monoclinic HfO<sub>2</sub> [No. 14], Mg–Ta defect pair (MgHf–TaHf), charge 0, spin 1/2, about C1 symmetry, nucleus: Hf with 7 O at 2.04 to 2.23 Å, 2.23 Å from the atom with the most spin / r2SCAN on HSE06 geometries (remark: this charge is never the stable one; the isotropic part lacks core polarization) / isotropic hyperfine coupling constant of ¹⁷⁷Hf -15.5 MHz / ¹⁷⁷Hf dipolar HFC A<sub>dip</sub> (A∥ = A<sub>iso</sub> + 2A_dip) -0.68 MHz